[a mean-field microkinetic model on r2SCAN+rVV10//rev-vdW-DF2 (worse than guessing on published processes)] Mo(N(CH3)2)4/HCOOH thermal ALD process for Mo on Mo(321), doses: 10 Pa for 2 s then 100 Pa for 10 s, with 5 s purges (remark: this model missed its lab check; every site acts as a step edge in the model; the model has no sink for the precursor's carbon, so any that stays limits growth; saturation is unsure, as dense layers rebuild the surface; self-limited growth, with solid MoO2 favoured): net Mo GPC at 300 °C = 0.20 atoms/nm²
[a collision-limit estimate on CCSD(T)//PBE0-D3(BJ)] gas-phase reaction Cu(nacnac)(N2) → Cu(nacnac) + N2, nacnac: N,N'-dimethyl-2,4-pentanediiminato (remark: not checked against measurements; at the collision or kT/h limit): upper limit of log10 k∞ (k∞ in s⁻¹) at 400 °C = 13.1